Computed values

Q: What does r²SCAN give for Na2RhF6 in P42/mnm?
A: The mean atoms-in-molecules (AIM) charge on Na is 0.91 e, the mean atoms-in-molecules (AIM) charge on Rh is 2.04 e and the mean atoms-in-molecules (AIM) charge on F is -0.64 e.

Task: estimate the r²SCAN result for PuPO in Cmcm.
Answer: ω_p 3.16 eV, square root of the mean-square Fermi velocity 2.95 ×10⁵ m/s, ρλ 23.4 ×10⁻¹⁶ Ω m², plasma frequency along the direction where it is lowest 1.26 eV, largest principal plasma frequency 4.89 eV and ρλ product along the best axis 13.6 ×10⁻¹⁶ Ω m²

Q: What does r2SCAN+rVV10 give for Ag4AuBr5 in R3m?
A: The energy offset between the first and second valence bands is 0.00 eV.

Q: What does r2SCAN+rVV10 give for Na3Bi2VSe6 in C2/m?
A: The net magnetization is 0.2 Bohr magnetons per atom.

Q: What does r²SCAN give for Sc2FeAlC in P4/mmm?
A: The bulk elastic modulus is 113 GPa.

Q: What does HSE06 give for K5TcO4Cl2 in Amm2?
A: The theoretical smallest direct gap is 2.79 eV.

Task: estimate the HSE06 result for CrTa2O5N in Cmmm.
Answer: largest magnitude of the magnetisation integrated over one Cr-centred atomic sphere 2.47 Bohr magnetons

Task: estimate the r²SCAN result for PdAu3Bi4 in Pmm2.
Answer: occupation n_6p per Bi atom 3.2 and band center ε_6p − E_F of occupied Bi states -3.31 eV

Q: What does r2SCAN+rVV10 give for N3S4O2F in P2_1/c?
A: The nearest-neighbour S–O distance is 1.42 angstrom, the nearest-neighbour N–S distance is 1.56 angstrom and the nearest-neighbour S–F distance is 1.58 angstrom.

Task: estimate the r²SCAN result for Ru7IrO16 in Immm.
Answer: Ir magnetic moment -0.21 Bohr magnetons

Q: What does r²SCAN give for SrCaGe3 in Cmcm?
A: The absorptive part of the interband relative permittivity at 0.5 eV is 17, the absorptive part of the interband relative permittivity at 0.75 eV is 19, the absorptive part of the interband relative permittivity at 1 eV is 16, the absorptive part of the interband relative permittivity at 1.25 eV is 18, the absorptive part of the interband relative permittivity at 1.5 eV is 15 and the absorptive part of the interband relative permittivity at 2 eV is 18.

Task: estimate the r²SCAN result for Rh2InSn2 in Pmmn.
Answer: real part of the dielectric function at 633 nm 0.66 and ε″(633 nm) 16